Calculated properties

According to DFT-PBEsol, BeZnGe2P2As2 (P1) (remark: doubtful) has a mean electronic dielectric constant ε_∞ of 12.94 and a directionally averaged long-wavelength refractive index of 3.596.